Calculated properties

formula, symmetry, case, method, N(E) within ~0.2 eV of E_F [states/eV per atom], ΔE vs. the undeformed cell [meV atom⁻¹], average in-plane stress (tensile positive) [GPa]
trigonal Pt3Au2, P-3m1, under biaxial strain of +2% in the (11-20) plane, DFT-r2SCAN, 0.855, 11.05, 5.681